DFT results

Compound, Symmetry, Case, Method, Remark, Result
Y3MnAlPS6, P1, middle pair, optB88-vdW, "not the ground state; doubtful: the moment doesn't fit the electron count, so bands are partly filled on this k-mesh", net spin moment of the cell 7.594 μB; largest spin moment on one atom 3.605 μB
BiCo2F9, "P321, No. 150", "O incorporated on the F sublattice (next to 1 Co), 1 of 27 replaced", r2SCAN+rVV10, not the ground state, net spin moment of the cell 23 μB; largest spin moment on one atom 3.183 μB
InGa3Al4Se8, P3m1, "neutral Ga-on-Se antisite (site 5 of 8), 48-atom cell", r2SCAN+D3(BJ), -, net spin moment of the cell 1 μB; largest spin moment on one atom 0.141 μB
HSbS2, "P-1, No. 2", "neutral Sb-on-S antisite defect (next to 1 H), supercell size: 32 atoms", TASK, doubtful, net spin moment of the cell 1 μB
4H-SnS2, P63mc, "Li substituting for Sn, 1 in 8", r2SCAN+rVV10, -, net spin moment of the cell 3 μB; largest spin moment on one atom 0.392 μB
Pb8S3Se4Te, "P4/mmm, No. 123", "Br incorporated on the Se sublattice (site 2 of 2), 1 of 8 replaced", LAK, doubtful, net spin moment of the cell 0.246 μB; largest spin moment on one atom 0.055 μB
Hf2GeSiO8, "C2, No. 5", "neutral Hf vacancy (site 1 of 2), supercell size: 24 atoms", DFT-r2SCAN, -, net spin moment of the cell 4 μB; largest spin moment on one atom 0.635 μB
InSiTe3, -, "Ga incorporated on the Si sublattice in a sheet, 1 of 6 replaced", DFT-r2SCAN, -, net spin moment of the cell 0.989 μB; largest spin moment on one atom 0.047 μB
Ti2Si5C7, R3m, "N substituting for C (site 6 of 7), 14.3% N", DFT-PBEsol, doubtful, net spin moment of the cell 0.133 μB; largest spin moment on one atom 0.064 μB
InGa3Al3P7, "R3m, No. 160", "neutral Ga vacancy (site 2 of 3), supercell size: 42 atoms", DFT-PBEsol, doubtful: it relaxed to a cell whose proportions differ from the given one's by over 8%, net spin moment of the cell 0.165 μB; largest spin moment on one atom 0.024 μB
CdZn5SSe5, "P3m1, No. 156", "Ga incorporated on the Zn sublattice (site 1 of 5), 1 of 15 replaced", SOGGA, "doubtful: the moment doesn't fit the electron count, so bands are partly filled on this k-mesh", net spin moment of the cell 0.875 μB; largest spin moment on one atom 0.198 μB
In6Al2P5As3, "P1, No. 1", "Sn incorporated on the P sublattice (site 3 of 5), 1 of 10 replaced", DD-RSH-CAM, doubtful, net spin moment of the cell 0.000 μB; largest spin moment on one atom 0.000 μB
CdCoC2O6, "R-3, No. 148", "neutral Cd-on-Co antisite defect, supercell size: 40 atoms", DFT-r2SCAN, -, net spin moment of the cell 9 μB; largest spin moment on one atom 2.661 μB
Fe2Co2PtNi3, "Pmm2, No. 25", "neutral O at an interstitial site, supercell size: 32 atoms", DFT-HSE06, -, net spin moment of the cell 52.28 μB; largest spin moment on one atom 3.484 μB
post-perovskite magnesium metagermanate, -, "Fe incorporated on the Ge sublattice, with 8.33% iron", DFT-r2SCAN, -, net spin moment of the cell 4 μB; largest spin moment on one atom 3.270 μB
HfPtSi, "Pnma, No. 62", "Mn incorporated on the Si sublattice, 1 of 8 replaced", r2SCAN+rVV10, "doubtful: the moment doesn't fit the electron count, so bands are partly filled on this k-mesh", net spin moment of the cell 3.155 μB; largest spin moment on one atom 3.633 μB
In2S3, I41/amd, "Hg substituting for In (site 2 of 3), 1 in 16", DFT (LDA), doubtful, net spin moment of the cell 0.000 μB; largest spin moment on one atom 0.000 μB
MoWO6, "P4mm, No. 99", "neutral F at an interstitial site, supercell size: 32 atoms", DFT-r2SCAN, -, net spin moment of the cell 0.999 μB; largest spin moment on one atom 0.658 μB
Sn3PtS6Se2, "P3m1, No. 156", "Sb incorporated on the Se sublattice (next to 3 Pt), 1 of 6 replaced", optB86b-vdW, doubtful, net spin moment of the cell 0.005 μB; largest spin moment on one atom 0.001 μB
ZrSSe, "P3m1, No. 156", "Cl incorporated on the Se sublattice (site 5 of 5), 1 of 15 replaced", r2SCAN+D3(BJ), "doubtful: the moment doesn't fit the electron count, so bands are partly filled on this k-mesh", net spin moment of the cell 0.556 μB; largest spin moment on one atom 0.104 μB
orthorhombic CaGe2O5, -, "K incorporated on the Ca sublattice, 1 of 4 replaced", r2SCAN+D3(BJ), -, net spin moment of the cell 1 μB; largest spin moment on one atom 0.465 μB
Hf3Sn2S2Se8, "P-3m1, No. 164", "Ga incorporated on the Sn sublattice, 1 of 6 replaced", DFT-r2SCAN, "doubtful: the moment doesn't fit the electron count, so bands are partly filled on this k-mesh", net spin moment of the cell 0.663 μB; largest spin moment on one atom 0.131 μB
θ-aluminium oxide, -, "Re incorporated on the Al sublattice (4-fold site), with 12.5% rhenium", r2SCAN+rVV10, -, net spin moment of the cell 2 μB; largest spin moment on one atom 1.105 μB
Rb5CuSb2, "R-3m, No. 166", "Eu incorporated on the Rb sublattice (next to 8 Rb and 6 Sb), 1 of 20 replaced", DFT-r2SCAN, -, net spin moment of the cell 8 μB; largest spin moment on one atom 7.155 μB